First-principles data

Al4PAs3 (Amm2), +0.75% biaxial strain in the (001) plane by PBE -> strain-induced change in total energy 0.842 meV/atom, mean in-plane normal stress in the tension-positive convention 0.811 GPa
tetragonal ordered ScVGe₀.₅Si₀.₅ (P4mm, #99), -2% uniaxial strain along [100] by PET-OMat-S (machine-learned potential) -> strain-induced change in total energy -0.334 meV/atom, uniaxial normal stress (compression negative) 0.198 GPa